We ran LAK + Landauer transport on Ru_Si at the (112)[1-10] STGB in C11b MoSi2 (solute coverage 1.22 atoms/nm²) (remark: the same calculation in r2SCAN missed its lab check on pure metals' clean boundaries; may not be converged; sensitive to the cell, as the crystal has few channels) and found that its specific resistance added to the clean boundary's is 31.7 fΩ m², its specific resistance is 48.0 fΩ m², its mean electron reflection probability is 84.8 % and its Landauer conductance per area is 0.01766 ×10¹⁵ S/m².
We ran r2SCAN + Landauer transport on Co at the (10-12)[1-210] symmetric tilt grain boundary in hcp Ru (substituting for Ru, 5.84 solute atoms per nm²) (remark: this method missed its lab check on pure metals' clean boundaries; what a magnetic solute adds depends strongly on the functional; the functionals differ on the solute's moment; may not be converged) and found that its specific resistance added to the clean boundary's is -0.058 fΩ m², its specific resistance is 0.486 fΩ m², its mean electron reflection probability is 45.8 % and its Landauer conductance per area is 0.9437 ×10¹⁵ S/m².
When Ti segregated to the Σ11 (113)[1-10] symmetric tilt GB in face-centred cubic Rh (substitutional (Rh replaced), solute loading 8.35 atoms per nm²) is calculated with r2SCAN + Landauer transport (remark: this method missed its lab check on pure metals' clean boundaries; may not be converged), the specific resistance added to the clean boundary's is 0.468 fΩ m², the specific resistance is 0.662 fΩ m², the mean electron reflection probability is 60.9 % and the Landauer conductance per area is 0.9207 ×10¹⁵ S/m².
We ran LAK + Landauer transport on C at the symmetric Σ9 (221)[1-10] tilt GB in Cu (fcc) (interstitial site, solute coverage 1.3 atoms/nm²) (remark: the same calculation in r2SCAN missed its lab check on pure metals' clean boundaries; may not be converged) and found that its specific resistance added to the clean boundary's is 0.081 fΩ m², its specific resistance is 0.335 fΩ m², its mean electron reflection probability is 27.6 % and its Landauer conductance per area is 0.8241 ×10¹⁵ S/m².
We ran PBEsol + Landauer transport on Σ3 (111)[1-10] symmetric tilt grain boundary of CsCl-structured RuAl with N in interstitial sites (solute coverage 6.49 atoms/nm²) (remark: the same calculation in r2SCAN missed its lab check on pure metals' clean boundaries; the solute hardly binds there; the solute's site lies off the boundary plane; the functionals differ widely on the added resistance; may not be converged) and found that its specific resistance added to the clean boundary's is 0.090 fΩ m², its specific resistance is 1.58 fΩ m², its mean electron reflection probability is 68.7 % and its Landauer conductance per area is 0.4338 ×10¹⁵ S/m².
When O segregated to the Σ75 (3 -4 0)/(2 -11 10) asymmetric grain boundary (52.2°) in fcc Ir (lowest-energy structure located, 3.61 solutes per nm²) is calculated with r2SCAN + Landauer transport (remark: this method missed its lab check on pure metals' clean boundaries; the solute changed the boundary's structure), the specific resistance added to the clean boundary's is 0.098 fΩ m², the specific resistance is 0.684 fΩ m², the mean electron reflection probability (incident from the (3 -4 0) grain) is 58.4 %, the mean electron reflection probability (incident from the (2 -11 10) grain) is 57.8 % and the Landauer conductance per area is 0.8486 ×10¹⁵ S/m².
We ran r2SCAN + Landauer transport on chlorine replacing aluminum at a Σ5 (210)[001] symmetrical tilt boundary in CsCl-structured NiAl (5.45 solute atoms per nm²) (remark: this method missed its lab check on pure metals' clean boundaries; may not be converged) and found that its specific resistance added to the clean boundary's is 0.628 fΩ m², its specific resistance is 1.44 fΩ m², its mean electron reflection probability is 59.5 % and its Landauer conductance per area is 0.4117 ×10¹⁵ S/m².
When interstitial O at a Σ17 61.9° (1 -5 5)/(-7 -1 1) asymmetric GB in bcc Mo (60 sites prescreened with a machine-learned potential, this one at rank 1 from the most stable, 0.71 solute atoms per square nanometre) is calculated with PBEsol + Landauer transport (remark: the same calculation in r2SCAN missed its lab check on pure metals' clean boundaries; the solute changed the boundary's structure), the specific resistance added to the clean boundary's is 0.1 fΩ m², the specific resistance is 0.999 fΩ m², the mean electron reflection probability (incident from the (1 -5 5) grain) is 54.3 %, the mean electron reflection probability (incident from the (-7 -1 1) grain) is 56.5 % and the Landauer conductance per area is 0.5547 ×10¹⁵ S/m².
We ran r2SCAN + Landauer transport on interstitial hydrogen in the Σ5 (310)[001] symmetrical tilt boundary of L1_2-ordered Al3Sc (solute coverage 1.89 atoms/nm²) (remark: this method missed its lab check on pure metals' clean boundaries; may not be converged) and found that its specific resistance added to the clean boundary's is 0.13 fΩ m², its specific resistance is 1.92 fΩ m², its mean electron reflection probability is 52.6 % and its Landauer conductance per area is 0.2742 ×10¹⁵ S/m².
We ran PBEsol + Landauer transport on interstitial O at the (113) twin boundary in C54 TiSi2 (1.4 solute atoms per nm², with a the shortest axis and c the longest) (remark: the same calculation in r2SCAN missed its lab check on pure metals' clean boundaries; may not be converged) and found that its specific resistance added to the clean boundary's is 0.25 fΩ m², its specific resistance is 1.91 fΩ m², its mean electron reflection probability is 53.4 % and its Landauer conductance per area is 0.2800 ×10¹⁵ S/m².
When S substituting for Cu at the (101)[010] symmetric tilt grain boundary in θ-CuAl2 (solute coverage 4.34 atoms/nm²) is calculated with LAK + Landauer transport (remark: the same calculation in r2SCAN missed its lab check on pure metals' clean boundaries; a lower structure of the clean boundary exists; the solute changed the boundary's structure; may not be converged), the specific resistance added to the clean boundary's is 1.03 fΩ m², the specific resistance is 1.71 fΩ m², the mean electron reflection probability is 62.1 % and the Landauer conductance per area is 0.3631 ×10¹⁵ S/m².
When substitutional Co on Si sites at the Σ11 (113)[1-10] STGB in fluorite CoSi2 (solute coverage 1.07 atoms/nm²) is calculated with r2SCAN + Landauer transport (remark: this method missed its lab check on pure metals' clean boundaries; what a magnetic solute adds depends strongly on the functional; the functionals differ on the solute's moment; may not be converged), the specific resistance added to the clean boundary's is -0.29 fΩ m², the specific resistance is 1.69 fΩ m², the mean electron reflection probability is 57.6 % and the Landauer conductance per area is 0.3401 ×10¹⁵ S/m².
We ran LAK + Landauer transport on the Cl_Si substitutional defect at the (111) twin boundary of MnP-type NiSi (solute coverage 0.88 atoms/nm²) (remark: the same calculation in r2SCAN missed its lab check on pure metals' clean boundaries; may not be converged) and found that its specific resistance added to the clean boundary's is 0.18 fΩ m², its specific resistance is 1.81 fΩ m², its mean electron reflection probability is 52.3 % and its Landauer conductance per area is 0.2892 ×10¹⁵ S/m².